Calculated properties

Within r2SCAN, an In atom (bonded to 6 O at 2.13 to 2.27 Å) in amorphous InGaZnO4 (defect-free, quenched sample 5) (remark: such values missed their lab check, which had only other elements; a learned potential made the glass; the sign means little, as η is near 1) is found to have a quadrupole coupling constant C_Q of ¹¹⁵In of 99 MHz and an EFG asymmetry parameter η of 0.91.